Simulation summary

1. chalcopyrite CuTlTe2, (001) biaxial strain, ε∥ = -1.5%, ε⊥ = 0: r2SCAN (remark: without LO-TO splitting) highest phonon wavenumber at q = 0 (without LO–TO splitting) 182 1/cm
2. MnGa2S4 (I-4), +1.5% biaxial strain in the (001) plane: r2SCAN (remark: without LO-TO splitting) highest phonon wavenumber at q = 0 (without LO–TO splitting) 355 1/cm